Computed values

When Rb₂TaF₂Br₄ (C2/m, monoclinic) is calculated with DFT-PBEsol, the density of states within about 0.2 eV of the Fermi level is 0.455 states/eV per atom, the shear modulus (Hill average) is 5.34 GPa, the Young's modulus (Hill average) is 13.61 GPa, the Poisson's ratio (Hill average) is 0.275, the longitudinal speed of sound in a polycrystal is 1.960 km/s and the transverse speed of sound in a polycrystal is 1.092 km/s. When the (101) surface of ZrTiPd (P4/mmm, tetragonal) (thickness t = 12.2 Å) is calculated with rev-vdW-DF2, the density of states within about 0.2 eV of the Fermi level is 0.988 states/eV per atom. We ran DFT-PBEsol on TaFeGe (P6₃mc, hexagonal) and found that its density of states within about 0.2 eV of the Fermi level is 0.695 states/eV per atom, its spin polarisation near the Fermi level is -63.74 %, its shear modulus (Hill average) is 87.05 GPa, its Young's modulus (Hill average) is 227.9 GPa, its elastic constant C11 is 347.7 GPa and its elastic constant C12 is 163.2 GPa. We ran MGGAC on Ti₃VC₂P₂ (P3m1, trigonal) and found that its density of states within about 0.2 eV of the Fermi level is 0.431 states/eV per atom. We ran DFT (r2SCAN) on Li₂CdGe (Fm3̄m, cubic) and found that its density of states within about 0.2 eV of the Fermi level is 0.320 states/eV per atom and its mean Fermi velocity is 8.532 10⁵ m/s. When the (101̄1) surface of Au₂Sn₃ (R3̄c, rhombohedral) (thickness t = 5.9 Å) is calculated with hybrid DFT (HSE06), the density of states within about 0.2 eV of the Fermi level is 0.394 states/eV per atom. When a (101̄0) slab of TiCu₂ (with a thickness of about 7 Å) is calculated with MS1, the density of states within about 0.2 eV of the Fermi level is 0.947 states/eV per atom. When the (112̄0) surface of Y₃AuZn₂ (P3̄m1, trigonal) (thickness t = 5.0 Å) is calculated with r²SCAN+SOC, the density of states within about 0.2 eV of the Fermi level is 1.026 states/eV per atom.